Computed values

Q: What does r²SCAN+rVV10//rev-vdW-DF2 give for surface-bound TiF4 on silicon-terminated C54-TiSi2(111) (remark: the same calculation in rev-vdW-DF2 missed its lab check on binding energies)?
A: The Gibbs adsorption energy within the harmonic approximation at 200 °C and 10 Pa is 0.80 eV, the Gibbs adsorption energy within the harmonic approximation at 300 °C and 10 Pa is 1.02 eV and the Gibbs adsorption energy within the harmonic approximation at 400 °C and 10 Pa is 1.22 eV.

Task: estimate the RPBE//rev-vdW-DF2 result for EtCpH/Rh(211) (EtCpH: 1-ethylcyclopentadiene) (remark: the same calculation in rev-vdW-DF2 missed its lab check on binding energies).
Answer: Gibbs adsorption energy within the harmonic approximation at 200 °C and 10 Pa 0.12 eV, Gibbs adsorption energy within the harmonic approximation at 300 °C and 10 Pa 0.41 eV and Gibbs adsorption energy within the harmonic approximation at 400 °C and 10 Pa 0.70 eV

Q: What does RPBE//rev-vdW-DF2 give for Al(CH3)2Cl on Al-terminated RuAl(100) (remark: the same calculation in rev-vdW-DF2 missed its lab check on binding energies)?
A: The Gibbs adsorption energy within the harmonic approximation at 200 °C and 10 Pa is 0.56 eV, the Gibbs adsorption energy within the harmonic approximation at 300 °C and 10 Pa is 0.86 eV and the Gibbs adsorption energy within the harmonic approximation at 400 °C and 10 Pa is 1.14 eV.

Q: What does r²SCAN+rVV10//rev-vdW-DF2 give for the CH3C(CH2)CH3 adsorbate on Ru(10-15) (remark: the same calculation in rev-vdW-DF2 missed its lab check on binding energies)?
A: The Gibbs adsorption energy within the harmonic approximation at 200 °C and 10 Pa is -0.85 eV, the Gibbs adsorption energy within the harmonic approximation at 300 °C and 10 Pa is -0.59 eV and the Gibbs adsorption energy within the harmonic approximation at 400 °C and 10 Pa is -0.34 eV.

Task: estimate the r²SCAN+rVV10//rev-vdW-DF2 result for HI adsorbed on Al/Sc-terminated Al3Sc(111) (remark: the same calculation in rev-vdW-DF2 missed its lab check on binding energies).
Answer: Gibbs adsorption energy within the harmonic approximation at 200 °C and 10 Pa 0.52 eV, Gibbs adsorption energy within the harmonic approximation at 300 °C and 10 Pa 0.73 eV and Gibbs adsorption energy within the harmonic approximation at 400 °C and 10 Pa 0.94 eV

Q: What does r²SCAN+rVV10//rev-vdW-DF2 give for Hdmap adsorbed on Ni(111) (Hdmap: 1-dimethylamino-2-propanol) (remark: the same calculation in rev-vdW-DF2 missed its lab check on binding energies)?
A: The Gibbs adsorption energy within the harmonic approximation at 200 °C and 10 Pa is 0.02 eV, the Gibbs adsorption energy within the harmonic approximation at 300 °C and 10 Pa is 0.30 eV and the Gibbs adsorption energy within the harmonic approximation at 400 °C and 10 Pa is 0.57 eV.

Task: estimate the r²SCAN+rVV10//rev-vdW-DF2 result for Al(CH3CH(CH2)CH3)Cl2 adsorbed on Al-terminated Al3Ti(110) (remark: the same calculation in rev-vdW-DF2 missed its lab check on binding energies).
Answer: Gibbs adsorption energy within the harmonic approximation at 200 °C and 10 Pa -0.61 eV, Gibbs adsorption energy within the harmonic approximation at 300 °C and 10 Pa -0.33 eV and Gibbs adsorption energy within the harmonic approximation at 400 °C and 10 Pa -0.05 eV

Task: estimate the r²SCAN+rVV10//rev-vdW-DF2 result for SiBr3Cl on Si-terminated Mo3Si(110) (remark: the same calculation in rev-vdW-DF2 missed its lab check on binding energies).
Answer: Gibbs adsorption energy within the harmonic approximation at 200 °C and 10 Pa 0.65 eV, Gibbs adsorption energy within the harmonic approximation at 300 °C and 10 Pa 0.90 eV and Gibbs adsorption energy within the harmonic approximation at 400 °C and 10 Pa 1.16 eV

Q: What does optB88-vdW//rev-vdW-DF2 give for TaI4 on Si-terminated TaSi2(10-12) (remark: the same calculation in rev-vdW-DF2 missed its lab check on binding energies)?
A: The Gibbs adsorption energy within the harmonic approximation at 200 °C and 10 Pa is -2.12 eV, the Gibbs adsorption energy within the harmonic approximation at 300 °C and 10 Pa is -1.83 eV and the Gibbs adsorption energy within the harmonic approximation at 400 °C and 10 Pa is -1.54 eV.

Task: estimate the optB88-vdW//rev-vdW-DF2 result for SiH3Br* on Si-terminated TiSi(210) (cell axes b < c < a) (remark: the same calculation in rev-vdW-DF2 missed its lab check on binding energies).
Answer: Gibbs adsorption energy within the harmonic approximation at 200 °C and 10 Pa -0.24 eV, Gibbs adsorption energy within the harmonic approximation at 300 °C and 10 Pa 0.01 eV and Gibbs adsorption energy within the harmonic approximation at 400 °C and 10 Pa 0.27 eV

Task: estimate the optB88-vdW//rev-vdW-DF2 result for Ni(PF3)4 adsorbed on Ni/Si-terminated NiSi(010) (axes b < a < c) (remark: the same calculation in rev-vdW-DF2 missed its lab check on binding energies; the surface itself rearranges).
Answer: Gibbs adsorption energy within the harmonic approximation at 200 °C and 10 Pa 0.80 eV, Gibbs adsorption energy within the harmonic approximation at 300 °C and 10 Pa 1.07 eV and Gibbs adsorption energy within the harmonic approximation at 400 °C and 10 Pa 1.34 eV

Q: What does r²SCAN+rVV10//rev-vdW-DF2 give for NH3 on N/Ti-terminated TiN(100) (remark: the same calculation in rev-vdW-DF2 missed its lab check on binding energies)?
A: The Gibbs adsorption energy within the harmonic approximation at 200 °C and 10 Pa is 0.18 eV, the Gibbs adsorption energy within the harmonic approximation at 300 °C and 10 Pa is 0.40 eV and the Gibbs adsorption energy within the harmonic approximation at 400 °C and 10 Pa is 0.61 eV.

Task: estimate the rev-vdW-DF2 result for Al(C2H5)2F on Al/Co-terminated CoAl(110) (remark: this method missed its lab check on binding energies; some starts fell apart, so it may be short-lived).
Answer: Gibbs adsorption energy within the harmonic approximation at 200 °C and 10 Pa -0.33 eV, Gibbs adsorption energy within the harmonic approximation at 300 °C and 10 Pa -0.03 eV and Gibbs adsorption energy within the harmonic approximation at 400 °C and 10 Pa 0.26 eV

Q: What does r²SCAN+rVV10//rev-vdW-DF2 give for Ir(acac)(CO)2 adsorbed on Ir(211) (acac: acetylacetonate) (remark: the same calculation in rev-vdW-DF2 missed its lab check on binding energies)?
A: The Gibbs adsorption energy within the harmonic approximation at 200 °C and 10 Pa is -3.72 eV, the Gibbs adsorption energy within the harmonic approximation at 300 °C and 10 Pa is -3.43 eV and the Gibbs adsorption energy within the harmonic approximation at 400 °C and 10 Pa is -3.14 eV.

Q: What does optB88-vdW//rev-vdW-DF2 give for AlHCl2 adsorbed on Al/Ir-terminated IrAl(110) (remark: the same calculation in rev-vdW-DF2 missed its lab check on binding energies; a bond is so stretched that an adsorbate may be little more than its pieces)?
A: The Gibbs adsorption energy within the harmonic approximation at 200 °C and 10 Pa is -1.68 eV, the Gibbs adsorption energy within the harmonic approximation at 300 °C and 10 Pa is -1.43 eV and the Gibbs adsorption energy within the harmonic approximation at 400 °C and 10 Pa is -1.18 eV.

Q: What does optB88-vdW//rev-vdW-DF2 give for SiH2F2 adsorbed on Si-terminated IrSi(011) (axes b < a < c) (remark: the same calculation in rev-vdW-DF2 missed its lab check on binding energies; some starts fell apart, so it may be short-lived)?
A: The Gibbs adsorption energy within the harmonic approximation at 200 °C and 10 Pa is 0.76 eV, the Gibbs adsorption energy within the harmonic approximation at 300 °C and 10 Pa is 0.97 eV and the Gibbs adsorption energy within the harmonic approximation at 400 °C and 10 Pa is 1.18 eV.

Q: What does rev-vdW-DF2 give for Al(CH3CH(CH2)CH3)2(CH3CH(CH3)O) adsorbed on Al-terminated γ-TiAl(110) (remark: this method missed its lab check on binding energies; some starts fell apart, so it may be short-lived)?
A: The Gibbs adsorption energy within the harmonic approximation at 200 °C and 10 Pa is -0.49 eV, the Gibbs adsorption energy within the harmonic approximation at 300 °C and 10 Pa is -0.17 eV and the Gibbs adsorption energy within the harmonic approximation at 400 °C and 10 Pa is 0.15 eV.

Q: What does rev-vdW-DF2 give for AlH(CH3)Br on Al-terminated Al3Ta(110) (remark: this method missed its lab check on binding energies)?
A: The Gibbs adsorption energy within the harmonic approximation at 200 °C and 10 Pa is -0.69 eV, the Gibbs adsorption energy within the harmonic approximation at 300 °C and 10 Pa is -0.42 eV and the Gibbs adsorption energy within the harmonic approximation at 400 °C and 10 Pa is -0.15 eV.

Task: estimate the r²SCAN+rVV10//rev-vdW-DF2 result for the Mo2N(001) slab (β phase, Mo/N termination) with MoOBr4 adsorbed (remark: the same calculation in rev-vdW-DF2 missed its lab check on binding energies).
Answer: Gibbs adsorption energy within the harmonic approximation at 200 °C and 10 Pa -5.72 eV, Gibbs adsorption energy within the harmonic approximation at 300 °C and 10 Pa -5.43 eV and Gibbs adsorption energy within the harmonic approximation at 400 °C and 10 Pa -5.15 eV

Q: What does rev-vdW-DF2 give for Al(acac)(CH3)2 adsorbed on Al-terminated θ-CuAl2(001) (acac: acetylacetonate) (remark: this method missed its lab check on binding energies)?
A: The Gibbs adsorption energy within the harmonic approximation at 200 °C and 10 Pa is -0.36 eV, the Gibbs adsorption energy within the harmonic approximation at 300 °C and 10 Pa is -0.02 eV and the Gibbs adsorption energy within the harmonic approximation at 400 °C and 10 Pa is 0.31 eV.

Task: estimate the RPBE//rev-vdW-DF2 result for the MoI3 adsorbate on Mo(110) (remark: the same calculation in rev-vdW-DF2 missed its lab check on binding energies; a bond is so stretched that an adsorbate may be little more than its pieces; some starts fell apart, so it may be short-lived).
Answer: Gibbs adsorption energy within the harmonic approximation at 200 °C and 10 Pa -3.50 eV, Gibbs adsorption energy within the harmonic approximation at 300 °C and 10 Pa -3.20 eV and Gibbs adsorption energy within the harmonic approximation at 400 °C and 10 Pa -2.90 eV

Task: estimate the rev-vdW-DF2 result for CH3CHO adsorbed on Ru/Si-terminated CsCl-type RuSi(110) (remark: this method missed its lab check on binding energies).
Answer: Gibbs adsorption energy within the harmonic approximation at 200 °C and 10 Pa 0.62 eV, Gibbs adsorption energy within the harmonic approximation at 300 °C and 10 Pa 0.90 eV and Gibbs adsorption energy within the harmonic approximation at 400 °C and 10 Pa 1.17 eV

Q: What does rev-vdW-DF2 give for the Al(CH3)Cl2 adsorbate on W(110) (remark: this method missed its lab check on binding energies; some starts fell apart, so it may be short-lived)?
A: The Gibbs adsorption energy within the harmonic approximation at 200 °C and 10 Pa is -1.08 eV, the Gibbs adsorption energy within the harmonic approximation at 300 °C and 10 Pa is -0.82 eV and the Gibbs adsorption energy within the harmonic approximation at 400 °C and 10 Pa is -0.56 eV.

Q: What does RPBE//rev-vdW-DF2 give for AlCl2F on Al/Rh-terminated RhAl(110) (remark: the same calculation in rev-vdW-DF2 missed its lab check on binding energies; some starts fell apart, so it may be short-lived)?
A: The Gibbs adsorption energy within the harmonic approximation at 200 °C and 10 Pa is 0.17 eV, the Gibbs adsorption energy within the harmonic approximation at 300 °C and 10 Pa is 0.43 eV and the Gibbs adsorption energy within the harmonic approximation at 400 °C and 10 Pa is 0.69 eV.